Bi$_3$In (space group C222) was studied in r2SCAN+rVV10, where its reflectance at 450 nm equals 80 %, its reflectance at 550 nm equals 83 %, its reflectance at 633 nm equals 85 % and its reflectance at 650 nm equals 85 %.
Within DFT-r2SCAN, C$_3$MoSc$_3$ (space group Cmcm) is found to have a reflectance at 450 nm of 39 %, a reflectance at 550 nm of 41 %, a reflectance at 633 nm of 45 % and a reflectance at 650 nm of 46 %.
CuGaTiZn (space group Pmmm) was studied in DFT-r2SCAN, where its reflectance at 450 nm equals 39 %, its reflectance at 550 nm equals 41 %, its reflectance at 633 nm equals 43 % and its reflectance at 650 nm equals 44 %.
Zr2ZnN (space group P63/mmc) was studied in DFT-r2SCAN, where its reflectance at 450 nm equals 52 %, its reflectance at 550 nm equals 47 %, its reflectance at 633 nm equals 54 % and its reflectance at 650 nm equals 54 %.
Fe$_2$GaIr (space group F-43m) was studied in DFT-r2SCAN, where its reflectance at 450 nm equals 40 %, its reflectance at 550 nm equals 60 %, its reflectance at 633 nm equals 64 % and its reflectance at 650 nm equals 64 %.
Within DFT-r2SCAN, Cu$_3$P (space group P6$_3$cm) is found to have a reflectance at 450 nm of 53 %, a reflectance at 550 nm of 52 %, a reflectance at 633 nm of 49 % and a reflectance at 650 nm of 49 %.
Within DFT-r2SCAN, Pd$_3$SnTi (space group Cmcm) is found to have a reflectance at 450 nm of 52 %, a reflectance at 550 nm of 49 %, a reflectance at 633 nm of 50 % and a reflectance at 650 nm of 51 %.
YAu2Zn3 (space group P6/mmm) was studied in DFT-r2SCAN, where its reflectance at 450 nm equals 45 %, its reflectance at 550 nm equals 48 %, its reflectance at 633 nm equals 58 % and its reflectance at 650 nm equals 64 %.